DFT results

| Compound | System | Method | Remark | Closest O–Co contact distance to the surface [Å] | O-Co bond length to surface (max) [Å] | Vertical offset Δz from the highest non-H atom of the pre-adsorption surface [Å] |
|---|---|---|---|---|---|---|
| uncovered (0001) face of cobalt | O atom (bonded to 3 Co of the surface) of the adsorbed product of the step OH* → O* + H* (earlier: OH is adsorbed alone), coverage 1.19 per nm² | r2SCAN+rVV10 | the product may have lower forms | 1.83 | 1.89 | 1.2 |